## Ga2AlP3 (space group Cmc21), Cmc21 order with 56% unlike pairs
RPBE results
remark: doubtful: it includes the strain energy of another functional's geometry
energy relative to the Cmc21 ordering with 44% unlike pairs: 0.558 meV per atom